r²SCAN gives the hydrogen–boron complex (H_i–B_Si) in diamond cubic Si in Fd-3m, #227 (charge 0, C3v symmetry, local vibrational mode: the 3rd highest of 3) a wave number within the harmonic approximation of 547 cm⁻¹, a harmonic mode frequency ω (64-site supercell, Brillouin zone sampled at one point) of 576 cm⁻¹ and an ω_harm (defect B: ¹¹B → ¹⁰B) of 565 cm⁻¹.